formula; system; theory; photon energy at which absorption reaches 1 per μm [eV]
antiperovskite Ca3SbN; gap: HSE06, wavelength: 589, thickness: 500; r2SCAN with independent particles and HSE06's gap, where absorption reaches 1 per μm; 1.12
alacranite (As8S9); gap: G0W0, wavelength: 589, thickness: 500; r2SCAN+rVV10 with independent particles and G0W0's gap, where absorption reaches 1 per μm; 3.06